Calculated properties

r2SCAN meta-GGA gives Lu₂TeO₆ in P3̄1c a net moment of 0.00 μB/atom. r2SCAN+U predicts that Ba2FeTaO6 in P4/mmm has a net moment of 0.00 μB/atom. r2SCAN meta-GGA predicts that Fe₂IrTcO₈ in C2 has a net moment of 0.69 μB/atom. HSEsol predicts that SrAg₂GeSe₄ in I222 has a net moment of 0.00 μB/atom. HSE06 hybrid DFT predicts that MgTiMo2O6 in Imm2 has a net moment of 0.00 μB/atom. r2SCAN meta-GGA gives SrHfSiO₅ in C2/c a net moment of 0.00 μB/atom. r2SCAN meta-GGA predicts that BaCu₂Cd(CN)₄ in P4/mmm has a net moment of 0.00 μB/atom. DFT (PBE) gives HfNbV₄ in R3̄m a net moment of 0.00 μB/atom. r2SCAN+rVV10 gives RbAuBr₃Cl in P1̄ a net moment of 0.00 μB/atom. DFT (PBE) predicts that Ta4W3C4 in I4/mmm has a net moment of 0.00 μB/atom. r2SCAN meta-GGA gives MnPdGa₄ in I4/mmm a net moment of 0.00 μB/atom. r2SCAN meta-GGA predicts that CuFeTeSe in I2₁2₁2₁ has a net moment of 0.00 μB/atom.